First-principles data

compound; case; method; remark; ETS − E(separated reactants) [eV]; activation energy from the adsorbed state [eV]
amorphous SiO2 with 4.1 OH per nm²; "reaction O-[C6H15Si]* + Ru(EtCp)2 → O-Ru(EtCp)* + [C6H15Si]EtCp (Ru(EtCp)2 = bis(ethylcyclopentadienyl)ruthenium) at a full inhibitor layer of butyl(dimethylamino)dimethylsilane (bound by SiMe2(nBu)(NMe2) + H* → SiC6H15* + C2H7N; 2.1 per nm²), less one molecule per cell,, 1.45 nm² cell"; HSE06-D3(BJ)//r2SCAN+rVV10; "not checked against measurements; a higher saddle may lie on the way; from a constrained structure, not a true saddle; one patch of a glass that a learned potential made; the slab has a lower form"; 3.20; 4.36
amorphous Al2O3 surface with an OH density of 7.2 nm⁻²; "reaction [C2H3O2]* + MoCp2H2 → H* + [C2H3O2]MoH(C5H5)2* (MoCp2H2 = bis(cyclopentadienyl)dihydridomolybdenum) at a full inhibitor layer of acetic acid (bound by AcOH + OH* → C2H3O2* + H2O; 5.4 per nm²), supercell area of 1.11 nm²"; r2SCAN+rVV10; "not checked against measurements; a higher saddle may lie on the way; an unconfirmed saddle; one patch of a glass that a learned potential made; other bonds change too; the reference layer relaxed to a lower form; the slab has a lower form"; 2.82; 3.46